DFT results

Ti2C, (100) film, about 10 Å thick, with Cr for the outermost Ti by r2SCAN meta-GGA -> magnetic moment 0.46 μB per atom
PdNi$_4$ intermetallic, thin (110)-oriented layer, roughly 8 Å in thickness, a {210} face of the cubic parent, outermost nickel substituted with iron by r2SCAN meta-GGA -> magnetic moment 1.17 μB per atom
OsSi [Pm-3m], Cu substituting for Os, 1 in 16 by rMS-RPBEl -> substitution energy 1.95 eV
VCo$_2$NiSi$_5$ (vanadium cobalt nickel silicide) [P3m1], (11$\bar{2}$0)-oriented surface, 7.5 Å thin film by r2SCAN meta-GGA -> mean distance to the nearest neighbour 2.284 Å, distance between the film's outermost nuclei 5.809 Å, shortest distance between two atoms 2.251 Å
WRuCu$_2$Al$_6$ intermetallic [Amm2], (010)-oriented surface, 4.3 Å thin film by HSE06 hybrid DFT (remark: doubtful) -> density of states within about 0.2 eV of the Fermi level 0.241 states/eV per atom
Y$_2$Au$_2$Sn intermetallic [P4$_2$/mnm], neutral interstitial gold, supercell size: 40 atoms by r2SCAN meta-GGA -> density of states within about 0.4 eV of the Fermi level 0.420 states/eV per atom
LaAuZn$_2$Si (lanthanum gold zinc silicide) [C2] by r2SCAN+SOC -> density of states within about 0.4 eV of the Fermi level 0.345 states/eV per atom
Hf$_2$Ge$_3$SiN$_8$ [Cm], substitutional antimony on the germanium site (3-fold site), 1 out of 6 by AM05 -> calculated gap between filled and empty levels 0.000 eV
MgCdI$_4$ (magnesium cadmium iodide) [P2/m], free-standing 2D crystal, 2 monolayers by r2SCAN+D3(BJ) -> electron affinity 4.00 eV
cubic antiperovskite Ca$_3$GeO, substitutional chlorine on the germanium site, 1 out of 8 by r2SCAN meta-GGA (remark: doubtful: the moment doesn't fit the electron count, so bands are partly filled on this k-mesh) -> net spin moment of the cell 0.750 μB, largest spin moment on one atom 0.044 μB
Mg$_2$LaPd intermetallic [Cmcm] by optB88-vdW (remark: doubtful: it includes the strain energy of another functional's geometry) -> formation energy -0.54 eV per atom
Ti$_2$NAs [P6$_3$/mmc], neutral titanium-site vacancy, pure-element reservoirs, 32-atom supercell by r2SCAN meta-GGA -> formation energy 3.47 eV
InAl3P3As [Pmm2] by HSE06 hybrid DFT -> calculated widest gap near the Fermi level 2.081 eV, calculated gap between filled and empty levels 2.081 eV
Co$_2$Ni$_3$Al$_2$ intermetallic [C2/m] by HISS (remark: doubtful: the cells may be in different spin or electronic states, so their differences needn't come from the stated change) -> magnetic moment 0.60 μB per atom
GeTe$_2$ [I$\bar{4}$2d], (110)-oriented surface, 8.3 Å thin film by SCAN -> electron affinity 4.19 eV
SrCa$_2$Te$_3$ (strontium calcium telluride) [Immm], (010)-oriented surface, 6.4 Å thin film by HSE06 hybrid DFT -> surface energy 0.28 J/m²
Mg$_2$CdZnTe$_4$ (magnesium cadmium zinc telluride) [R3m], (11$\bar{2}$0)-oriented surface, 4.5 Å thin film by MACE-MPA-0 (machine-learned potential) -> surface energy 0.21 J/m²
Ta2Mo5 [R-3m], neutral Mo vacancy (next to 2 Mo and 6 Ta), 28-atom cell, Ta-rich by SevenNet-0 (machine-learned potential) -> formation energy 1.72 eV
AgInTe$_2$ (silver indium telluride) [Pna2$_1$], substitutional cadmium on the indium site, 1 out of 8 by r2SCAN+rVV10 (remark: doubtful: it includes the strain energy of another functional's geometry) -> substitution energy 0.54 eV
SrMg$_6$La$_5$ intermetallic [C2/m] by r2SCAN meta-GGA -> lattice constant a 9.822 Å, lattice constant b 17.00 Å, lattice constant c 5.670 Å
Mg$_2$FeGa$_3$ intermetallic [P6$_3$/mmc], (10$\bar{1}$0)-oriented surface, 9.0 Å thin film by DFT-LDA -> density of states within about 0.2 eV of the Fermi level 0.508 states/eV per atom, spin polarisation near the Fermi level -20.59 %, largest spin moment on one atom 1.301 μB
Zr$_8$Ga$_4$B$_3$C [R$\bar{3}$m] by PET-OMAD-S (machine-learned potential) -> formation energy -0.58 eV per atom
ScAg$_8$ intermetallic [I4/mmm] by r2SCAN+SOC -> volume 17.7 Å³ per atom
Cd$_3$Zn$_2$Se$_4$Te [R3m], neutral zinc-site vacancy (next to 4 Se), pure-element reservoirs, 40-atom supercell by HSE06 hybrid DFT (remark: doubtful: it includes the strain energy of another functional's geometry) -> formation energy 3.83 eV
BaGeOsO6 [P312], (11-20) surface, 5.2 Å film by HSE06 hybrid DFT -> calculated band gap 3.46 eV
Ta3Pt [Pm-3n] by r2SCAN meta-GGA -> formation energy -0.46 eV per atom
schreibersite (Fe$_2$NiP), (100)-oriented surface, 8.9 Å thin film by r2SCAN meta-GGA -> density of states within about 0.2 eV of the Fermi level 0.614 states/eV per atom, spin polarisation near the Fermi level -37.86 %, largest spin moment on one atom 3.038 μB
CaGe$_2$O$_5$ [Pbam] by TPSSh -> calculated widest gap near the Fermi level 4.258 eV, calculated gap between filled and empty levels 4.258 eV
In3Te [Pnma], (001) surface, 12.9 Å film by HSE06 hybrid DFT (remark: doubtful) -> density of states within about 0.2 eV of the Fermi level 0.326 states/eV per atom
HfZr$_2$Pd$_4$As$_4$ (hafnium zirconium palladium arsenide) [P1], neutral zirconium-site vacancy (5-fold site), supercell size: 33 atoms by r2SCAN meta-GGA -> density of states within about 0.4 eV of the Fermi level 0.382 states/eV per atom
Ag6Al [R-3], (0001) surface, 4.7 Å film by HISS -> calculated band gap 0.00 eV
KCNSe [Pbcm], (010)-oriented surface, 13.4 Å thin film by DFT (PBEsol) -> calculated smallest direct gap 3.640 eV